orthorhombic NiY2Si (space group Amm2); r2SCAN; real dielectric function ε_1(633 nm): -1.1; ε_2 at 633 nm: 18
tetragonal Ga8FeHo2 (space group P4/mmm); r2SCAN; plasma frequency: 3.66 eV; rms Fermi velocity ⟨v_F²⟩^(1/2): 5.38 ×10⁵ m/s; bulk resistivity × electron mean free path: 21.3 ×10⁻¹⁶ Ω m²; plasma frequency along the direction where it is lowest: 3.55 eV; largest principal plasma frequency: 3.72 eV; ρ_0λ along the best axis: 20.5 ×10⁻¹⁶ Ω m²
orthorhombic Zr2YbF11 (space group Ibam); r2SCAN; number of electrons in occupied 5d states per Yb atom: 0.9; mean energy of the filled ytterbium 5d states measured from the valence band edge: -3.51 eV; number of electrons in occupied 4f states per Yb atom: 13; mean energy of the filled ytterbium 4f states measured from the valence band edge: -1.01 eV; number of electrons in occupied 4d states per Zr atom: 1.4; mean energy of the filled zirconium 4d states measured from the valence band edge: -4.11 eV
orthorhombic ScCuLa2Se5 (space group Cmc2_1); r2SCAN; average Bader volume of La: 21.5 Å^3; average Bader volume of Cu: 14.1 Å^3; average Bader volume of Sc: 10.9 Å^3; average Bader volume of Se: 29.6 Å^3
rhombohedral Bi8AuIr3 (space group R-3); r2SCAN+rVV10; number of electrons in occupied 6p states per Bi atom: 3.1; mean energy of the filled bismuth 6p states measured from the Fermi level: -2.95 eV
tetragonal CeLaSe2F2 (space group P4mm); r2SCAN; spontaneous magnetization: 0.095 T
monoclinic Pd5S2 (space group C2/c); r2SCAN; real dielectric function ε_1(633 nm): -2.4; ε_2 at 633 nm: 12
monoclinic AlZn6Ag5 (space group C2/m); r2SCAN; absorption cross section per particle volume (C_abs/V) for a small sphere immersed in water, 400 to 700 nm: 10 μm²/μm³; absorption cross section per particle volume (C_abs/V) for a small sphere immersed in water, 700 to 1350 nm: 2.4 μm²/μm³
hexagonal Zn3Ag2Sc3 (space group P-62m); r2SCAN; ΔH_f: -0.21 eV/atom
triclinic C15H12Ag2N4O6S (space group P-1); HSE06; calculated bandgap: 3.47 eV
BaZnPb (space group P63/mmc); r2SCAN; number of electrons in occupied 5p states per Ba atom: 6.0; mean energy of the filled barium 5p states measured from the Fermi level: -14.18 eV; number of electrons in occupied 3d states per Zn atom: 10; mean energy of the filled zinc 3d states measured from the Fermi level: -7.56 eV; number of electrons in occupied 6s states per Pb atom: 1.8; mean energy of the filled lead 6s states measured from the Fermi level: -8.71 eV
cubic ZnIrHfMg (space group F-43m); r2SCAN; ΔH_f: -0.54 eV/atom
rhombohedral BiAg6Br12 (space group R-3); r2SCAN+rVV10; ΔH_f: -0.38 eV/atom
K7TaAs4 (space group Pmn21); r2SCAN+rVV10; zz component of the Ta electric-field-gradient tensor in its principal axis system: 2.54 ×10²¹ V/m²; asymmetry parameter of the electric field gradient at Ta: 0.70; magnitude of C_Q(Ta): 194 MHz; frequency of the uppermost Ta NQR line: 39.5 MHz
tetragonal W2Nb5 (space group I4/mmm); r2SCAN; CIELAB lightness L*: 81; redness (a*): 1; yellowness (b*): 1; chroma C*: 1
monoclinic Sc3TeSe (space group P2_1/m); r2SCAN; average Bader volume of Sc: 15.3 Å^3; average Bader volume of Te: 37.5 Å^3; average Bader volume of Se: 29.5 Å^3